DFT results

r2SCAN+rVV10 run on ThAc3Rb3Se8 (space group R-3m) finished: theoretical band gap = 2.80 eV
r2SCAN run on alpha-tungsten finished: W 5d PDOS at E_F (states/eV/W atom) = 0.32
r2SCAN run on Ag2SrAs2 (space group P4/nmm) finished: V/N = 22.2 A^3/atom
r2SCAN run on Ta2Y3N6 (space group I4/mmm) finished: EFG tensor eigenvalue V_zz for Ta = 39.9 ×10²¹ V/m², asymmetry parameter of the electric field gradient at Ta = 0.00, Ta quadrupolar coupling constant C_Q (absolute value) = 3062 MHz, highest nuclear quadrupole resonance frequency of tantalum = 656 MHz
r2SCAN run on Pa9O2N14 (space group P-3) finished: theoretical band gap with SOC = 0.00 eV
r2SCAN run on RuO2 (space group Pbcn) finished: shear modulus μ = 99.0 GPa, modulus of elasticity = 262 GPa, Poisson's ratio = 0.33, volumetric mass density = 7.12 g cm⁻³, bulk modulus under hydrostatic loading = 244 GPa, A_U = 1.1; vs experimental value: RuO2 (phase not stated): bulk modulus 270 GPa (single crystal, isothermal, K' assumed 4, diamond anvil cell XRD); RuO2 (rutile, P42/mnm): density 7.1 g/cm³
r2SCAN run on In2MnSc6 (space group P-62m) finished: mean Bader basin volume V_Bader of Sc = 14.8 Å³, mean Bader basin volume V_Bader of Mn = 37.6 Å³, mean Bader basin volume V_Bader of In = 40.0 Å³
r2SCAN+rVV10 run on manganese tetrathiomolybdate (space group P-6m2) finished: ΔE_f = -0.81 eV per atom